At the r2SCAN+rVV10 level, the 189Os Mössbauer spectrum of HgOsO4 in C2/c shows an osmium nuclear quadrupole coupling e²Qq of 3.95 mm/s, an electric field gradient Vzz at Os of 5.54 ×10²¹ V/m² and an Os-site field-gradient asymmetry parameter of 0.76.
At the r2SCAN+rVV10 level, Os-189 Moessbauer spectrometry of Er4OsBr4 in C2/c shows an osmium nuclear quadrupole coupling e²Qq of 13.67 mm/s, an electric field gradient Vzz at Os of 19.2 ×10²¹ V/m² and an Os-site field-gradient asymmetry parameter of 0.02.
According to DFT-r2SCAN, Os-189 Moessbauer spectrometry of Na2CdOsO6 in P21/c has an osmium nuclear quadrupole coupling e²Qq of 0.38 mm/s, an electric field gradient Vzz at Os of 0.54 ×10²¹ V/m² and an Os-site field-gradient asymmetry parameter of 0.97.
According to DFT-r2SCAN, Os-189 Moessbauer spectrometry of Na5Os3O12 in P31m has an osmium nuclear quadrupole coupling e²Qq of 15.32 mm/s, an electric field gradient Vzz at Os of 21.5 ×10²¹ V/m² and an Os-site field-gradient asymmetry parameter of 0.33.